First-principles data

With LDA, we obtain for Hf3ZrS2 in P-3m1 (remark: doubtful: it includes the strain energy of another functional's geometry) an energy of mixing from Zr2S and Hf2S in the P-3m1 structure of 6.146 meV/atom.